{"formula": "hydroxyl-covered monoclinic HfO2(001) with 7.6 bridged OH groups per nm²", "case": "band of the bend of OH bonded to two Hf (the 3rd highest in wavenumber of 5 such; 3 modes per cell) at the reacting site before the step O-H* + HfCl4 → O-HfCl3* + HCl, 1.1 nm² cell", "xc": "r²SCAN+rVV10", "remark": "such values missed their lab check in r2SCAN+rVV10; less sure, as it couples to atoms that were held", "harmonic wave number of the lowest-energy mode in the band [cm-1]": 622, "maximum harmonic wavenumber among the band's modes [cm-1]": 643, "vibrational wavenumber (harmonic, probing field normal to the surface) [cm-1]": 634, "harmonic frequency for in-plane polarization [cm-1]": 629}